Calculated properties

When an Ag atom occupying a Hf lattice site (AgHf) in m-HfO₂ (charge state -1) is calculated with r2SCAN meta-GGA, the Bader partial charge q on one hafnium atom lying 4.0 Å from the defect center is 2.66 e.